Computed values

- Sc5As4Se(110) (I4/m), 18.1-Å-thick slab: BEEF-vdW work function 4.01 eV